Computed values

* Rb₂CaBr₄ (rubidium calcium bromide) (space group I4/mmm): r2SCAN+rVV10 volume 38.1 Å³/atom
* In₂GeSe₄ (space group C2/m): r2SCAN+rVV10 shear modulus 24 GPa, Young's modulus 64 GPa
* Yb₂AlSi₂ (ytterbium aluminum silicide) (space group P4/mbm): r²SCAN bulk modulus 76 GPa
* β-thallium tellurite: r2SCAN+rVV10 formation energy -1.02 eV/atom
* AgZn₂GaS₄ (silver zinc gallium sulfide) (space group I4̄2m): HSE06+D3 formation energy -0.79 eV/atom
* Cd₄BeS₅ (cadmium beryllium sulfide) (space group I4̄), (210)-oriented surface: r2SCAN+rVV10 surface energy 0.60 J/m2
* VMoC (vanadium molybdenum carbide) (space group P3m1), interstitial Cl atom: r²SCAN volume that one added Cl atom takes up 16.2 Å³, change of the cell's net moment with one Cl atom added 0.00 μB
* CoRu₃In intermetallic (space group Cm): r²SCAN density 11.01 g/cm³, energy above competing phases 300 meV/atom, cohesive energy 4.97 eV/atom, states at Fermi level 0.92 per eV per atom
* NaTlO₂ (sodium thallium oxide) (space group R3̄m): vdW-DF-cx density 7.89 g/cm³, energy above competing phases -163 meV/atom
* aragonite-type lanthanum borate, ion: O, by: vacancy, directions: 3: r2SCAN (on a learned potential's structures, which DFT didn't relax again where its forces were small, with any size correction from that potential's own relaxations) migration barrier for O by vacancies in all three directions 1.43 eV
* HgSnSe (mercury tin selenide) (space group Cmme), (001)-oriented surface: r2SCAN+rVV10 work function 4.09 eV
* CrZrSbO6 (space group P42nm): HSE06 (on a learned potential's structures, which DFT didn't relax again where its forces were small, with any size correction from that potential's own relaxations, and in HSE06's lattice) (remark: here with no correction for the supercell's size) migration barrier for interstitial Cu along the easiest path, by HSE06 0.916 eV
* Ag2SiP2 (space group I-42d): a fit to the RPA's screening (on r2SCAN's bands) inverse range of the screening 1.30 Å⁻¹
* stannite Cu₂CdSiTe₄: HSE06 calculated least direct gap 1.32 eV, calculated band gap with spin-orbit coupling 1.06 eV
* PbTiO₄ (lead titanium oxide) (space group P2/c), (111̄)-oriented surface: r²SCAN adsorption energy of whole H2 in r2SCAN -0.11 eV
* LuGa(BO₃)₂ (101̄4) (space group R3̄): r²SCAN ionization potential 7.01 eV